DFT results

Cd₄Te₃O₁₁(TeO₃) (P1̄), (001)-oriented surface | r2SCAN meta-GGA | ionization energy 6.05 eV
Li2CdGeS4 (Pmn21), (010) surface | r2SCAN meta-GGA | ionization energy 6.29 eV
(100) Al₂TeSe₄ surface (I4/m) | r2SCAN+rVV10 | ionization energy 6.09 eV
clinopyroxene ZnSiO3 (C2/c), (010) surface | r2SCAN+rVV10 | ionization energy 7.42 eV
(001) LiBeP surface (P4/nmm) | r2SCAN meta-GGA | ionization energy 3.22 eV
(001) AgHg₂GaSe₄ surface (I4̄2m) | r2SCAN+rVV10 | ionization energy 5.48 eV
(101) ordered Mg₀.₅Cd₀.₅Te₀.₂₅Se₀.₇₅ surface (C2) | r2SCAN meta-GGA | ionization energy 6.13 eV
(001) RaMn₂As₂ surface (I4/mmm), spin-unpolarized | r2SCAN meta-GGA | ionization energy 1.32 eV
(011̄2) rhombohedral FeF₃ surface | r2SCAN+U | ionization energy 9.60 eV
HgGaSbTe (R3m), (11-20) surface | r2SCAN meta-GGA | ionization energy 4.90 eV
AgCd2InS4 (Pmn21), (110) surface | r2SCAN meta-GGA | ionization energy 6.03 eV
(100) W₃I₇ surface (P2₁/c) | r2SCAN meta-GGA | ionization energy 6.32 eV
RbAu3Se2 (P-3m1), (0001) surface | r2SCAN+rVV10 | ionization energy 3.99 eV
(0001) FeGaTeO₆ surface (P3̄1c) | r2SCAN meta-GGA | ionization energy 8.65 eV
(001) BaPt₂P₃ surface (P2₁/c) | r2SCAN+rVV10 | ionization energy 3.90 eV
Ca3Al3N5 (P-1), (10-1) surface | r2SCAN meta-GGA | ionization energy 3.34 eV
(100) CuHgInTe₃ surface (C222₁) | r2SCAN+rVV10 | ionization energy 4.69 eV
ilmenite-type MnGeO3 (R-3), (0001) surface | r2SCAN+rVV10 | ionization energy 4.07 eV
(100) BiScO₄ surface (Cmmm) | r2SCAN meta-GGA | ionization energy 7.77 eV
(0001) RbMg(CO₃)F surface (P6̄2m) | r2SCAN meta-GGA | ionization energy 5.20 eV
(010) Li₂HgSiSe₄ surface (Pmn2₁) | r2SCAN+rVV10 | ionization energy 5.91 eV
(001) AlCrO₃ surface (P2₁/m) | r2SCAN+U+rVV10 | ionization energy 6.37 eV
(111) Y₃ScO₆ surface (Ia3̄) | r2SCAN meta-GGA | ionization energy 5.73 eV
SbAsSe3 (P21/c), (010) surface | r2SCAN+rVV10 | ionization energy 5.47 eV
Mg4HgSe5 (I-4m2), (001) surface | r2SCAN+rVV10 | ionization energy 6.49 eV
La₂O₂(O₂) (C2/m), (111̄)-oriented surface | r2SCAN meta-GGA | ionization energy 4.98 eV
(112̄3) Ti₈O₁₃ surface (R3̄) | r2SCAN+rVV10 | ionization energy 3.72 eV
(001) Sb₃O₄F surface (P2₁/c) | r2SCAN+rVV10 | ionization energy 4.22 eV
(100) Sr₄Sb₂Te surface (I4̄2d) | r2SCAN meta-GGA | ionization energy 3.87 eV
Sr2PbO4 (Pbam), (111) surface | r2SCAN meta-GGA | ionization energy 4.62 eV
(001) Li₈NbO₆ surface (P1̄) | r2SCAN+rVV10 | ionization energy 3.38 eV
(101̄1) BaTa₂O₆ surface (P3̄1m) | r2SCAN meta-GGA | ionization energy 7.26 eV